ZrNbF6 (Fm-3m) (+3% biaxial strain in the (001) plane) was studied in DFT-PBE, where its DOS near EF (about ±0.2 eV) equals 1.175 states/eV per atom, its total energy per atom referenced to zero strain equals 25.12 meV per atom and its average in-plane stress (tensile positive) equals 6.693 GPa.
Bi2GaSbTe6 (Cm) (+1.5% biaxial strain in the (100) plane, other dimensions held) was studied in r2SCAN+rVV10 (remark: doubtful), where its DOS near EF (about ±0.2 eV) equals 0.070 states/eV per atom.
Within PW91, MoN2Nb (P-3m1) (-1% uniaxial strain along [0001]) is found to have a DOS near EF (about ±0.2 eV) of 0.383 states/eV per atom.
Within rSCAN, CGeSi2 (Cm) (+2% biaxial strain in the (010) plane, other dimensions held) (remark: doubtful: the k-mesh, or the interpolation on it, may be too coarse) is found to have a DOS near EF (about ±0.2 eV) of 0.111 states/eV per atom.
CuO2Ti (R3m) was studied in DFT-r2SCAN, where its DOS near EF (about ±0.2 eV) equals 0.494 states/eV per atom and its mean magnitude of the group velocity on the Fermi surface equals 3.031 10⁵ m/s.
GaGe2InTe5 (P3m1) (on the lattice of ScGe2InTe5) was studied in rev-vdW-DF2, where its DOS near EF (about ±0.2 eV) equals 0.348 states/eV per atom.
Within DFT-PBE, vanadium pentoxide (I4/mmm) (at 5 GPa) is found to have a DOS near EF (about ±0.2 eV) of 0.290 states/eV per atom.
C2HfSiTa2 (P-3m1) (at 2.5 GPa) was studied in DFT-r2SCAN, where its DOS near EF (about ±0.2 eV) equals 0.552 states/eV per atom.